First-principles data

Crystal; Symmetry; Case; Method; Remark; Result
Zr₃NbPd₂ intermetallic; -; thin (110)-oriented layer, ≈10-Å-thick layer, film plane {110} in the underlying cubic frame, outermost Pd exchanged for Cu; HISS; -; average DOS within approximately ±0.2 eV of the Fermi level 0.994 states/eV per atom
tetragonal VMn₂Zn intermetallic; P4/mmm; (110) surface, 6.2 Å thick; EV93; doubtful; "average DOS within approximately ±0.2 eV of the Fermi level 0.738 states/eV per atom; spin polarisation near the Fermi level -38.28 %; maximum local spin moment 2.981 μB"
rhombohedral Fe₄Co₃ intermetallic; R3̄m; (0001) surface, 17.0 Å thick; HSEsol; doubtful; "average DOS within approximately ±0.2 eV of the Fermi level 0.261 states/eV per atom; spin polarisation near the Fermi level -8.64 %"
monoclinic NbRh intermetallic; P2₁/m; (010) surface, 9.1 Å thick; DFT (PBEsol); -; average DOS within approximately ±0.2 eV of the Fermi level 1.141 states/eV per atom
cubic V₂Al₃ intermetallic; P4₁32; (110) surface, 9.4 Å thick; HSE06 hybrid DFT; -; average DOS within approximately ±0.2 eV of the Fermi level 0.387 states/eV per atom
TaGe2; P6222; (11-20) surface, 4.1 Å film; vdW-DF3-opt1; doubtful; average DOS within approximately ±0.2 eV of the Fermi level 0.549 states/eV per atom
MgYSc4; P4/mmm; (101) surface, 9.6 Å film; r²SCAN+D3(BJ)+SOC; -; average DOS within approximately ±0.2 eV of the Fermi level 1.628 states/eV per atom
V5Se2S2; C2/m; (001) surface, 12.9 Å film; DFT (PBEsol); -; average DOS within approximately ±0.2 eV of the Fermi level 0.923 states/eV per atom
rhombohedral Ba₂Pt₆GeAs; R3̄m; -; r2SCAN meta-GGA; -; average DOS within approximately ±0.2 eV of the Fermi level 0.399 states/eV per atom
tetragonal La₃Ni₂N₃P₂; I4/mmm; -; DFT (PBEsol); -; "average DOS within approximately ±0.2 eV of the Fermi level 0.326 states/eV per atom; G_Hill 84.47 GPa; E_Hill 214.9 GPa; stiffness matrix element C11 247.2 GPa; stiffness matrix element C12 101.0 GPa; stiffness matrix element C13 97.97 GPa"
ThSi2-type YSi2; I41/amd; (110) surface, 5.5 Å film; r²SCAN+SOC; -; average DOS within approximately ±0.2 eV of the Fermi level 0.398 states/eV per atom
tetragonal calcium iron nickel arsenide CaFeNiAs₂; I4̄m2; (100) surface, 6.0 Å thick; WC; not the ground state; "average DOS within approximately ±0.2 eV of the Fermi level 0.741 states/eV per atom; spin polarisation near the Fermi level -24.11 %; maximum local spin moment 2.437 μB"
yttrium niobium boride YNb₂B₆; -; thin (101̄0)-oriented layer, approximately 14 Å in thickness, {11-20}-oriented in the parent hexagonal frame, tantalum in place of the outermost niobium; HISS; -; average DOS within approximately ±0.2 eV of the Fermi level 0.137 states/eV per atom
orthorhombic MoRu₂Ni intermetallic; Imm2; (100) surface, 5.4 Å thick; HSE06 hybrid DFT; -; average DOS within approximately ±0.2 eV of the Fermi level 0.812 states/eV per atom
Ir3Sn4; R-3m; (10-11) surface, 3.6 Å film; optPBE-vdW; -; average DOS within approximately ±0.2 eV of the Fermi level 0.691 states/eV per atom
MnFe3PtPd; Pmm2; (110) surface, 6.4 Å film; HSE06 hybrid DFT; -; "average DOS within approximately ±0.2 eV of the Fermi level 0.330 states/eV per atom; spin polarisation near the Fermi level -26.28 %; maximum local spin moment 4.282 μB"